DFT results

La,Ga-codoped t-ZrO₂ (P42/nmc) with 3.12% La and 3.12% Ga on the cation sublattice and 1.56% of O sites vacant for charge compensation (stress-free, one quasi-random Zr30LaGaO63 cell) was studied in r2SCAN+rVV10, where its average Bader charge per La atom equals 2.15 e, its average Bader charge per Zr atom equals 2.69 e, its average Bader charge per Ga atom equals 1.99 e and its average Bader charge per O atom equals -1.35 e. Within r2SCAN+rVV10, monoclinic (P21/c) Hf0.5Zr0.5O2 with La on 6.25% of the cation sites, Ti on 3.12% of the cation sites and compensating vacancies on 1.56% of the O sites (stress-free, one quasi-random Zr15Hf14La2TiO63 cell) is found to have an average Bader charge per La atom of 2.15 e, an average Bader charge per Hf atom of 2.72 e, an average Bader charge per Zr atom of 2.68 e, an average Bader charge per Ti atom of 2.31 e and an average Bader charge per O atom of -1.35 e. La-doped antipolar orthorhombic Pbca HfO₂ with 18.8% La on the cation sites and 4.69% charge-compensating O vacancies on the O sites (stress-free, one quasi-random Hf26La6O61 cell) was studied in r2SCAN+rVV10 (remark: the antipolar phase is strongly distorted), where its average Bader charge per La atom equals 2.14 e, its average Bader charge per Hf atom equals 2.71 e and its average Bader charge per O atom equals -1.37 e. Within r2SCAN+rVV10, the P21/c monoclinic phase of HfO₂ with La dopants at 12.5% of cation sites and charge-neutralizing O vacancies at 3.12% of sites (clamped to the polar phase's (001) plane at -2% biaxial strain, in its own lowest orientation, one quasi-random Hf28La4O62 cell) is found to have an average Bader charge per La atom of 2.14 e, an average Bader charge per Hf atom of 2.70 e and an average Bader charge per O atom of -1.36 e. ZrO₂ in the tetragonal P42/nmc phase with 6.25% lanthanum and 6.25% tantalum substitution on the cation sublattice (stress-free, one quasi-random Zr28La2Ta2O64 cell) was studied in r2SCAN+rVV10, where its average Bader charge per La atom equals 2.16 e, its average Bader charge per Zr atom equals 2.70 e, its average Bader charge per Ta atom equals 2.99 e and its average Bader charge per O atom equals -1.34 e. Within r2SCAN+rVV10, Pca2_1 HfO₂:(La,Ti) with 12.5% La and 6.25% Ti on the cation sublattice and 3.12% charge-compensating V_O on the O sublattice (stress-free, one quasi-random Hf26La4Ti2O62 cell) (remark: the polar phase is strongly distorted) is found to have an average Bader charge per La atom of 2.15 e, an average Bader charge per Hf atom of 2.72 e, an average Bader charge per Ti atom of 2.33 e and an average Bader charge per O atom of -1.35 e. Within r2SCAN+rVV10, Hf₀.₅Zr₀.₅O₂ (polar orthorhombic Pca2₁) doped with La on 6.25% of the cation sublattice and charge-balanced by vacancies on 1.56% of O sites ((001) film at +1% biaxial strain, one quasi-random Hf15Zr15La2O63 cell) is found to have an average Bader charge per La atom of 2.14 e, an average Bader charge per Hf atom of 2.73 e, an average Bader charge per Zr atom of 2.68 e and an average Bader charge per O atom of -1.36 e. Within r2SCAN+rVV10, non-polar orthorhombic (Pbcn) HfO2 with La on 12.5% of the cation sites and F on 6.25% of the anion sites (stress-free, one quasi-random Hf28La4O60F4 cell) is found to have an average Bader charge per La atom of 2.19 e, an average Bader charge per Hf atom of 2.73 e, an average Bader charge per O atom of -1.37 e and an average Bader charge per F atom of -0.81 e.